First-principles data

Compound & Symmetry & Case & Functional & Surface energy [J/m²] \\
\hline
orthorhombic Ba2Ag(010) & Pnma & 4.8 Å thin film & DFT (PBEsol) & 0.44 \\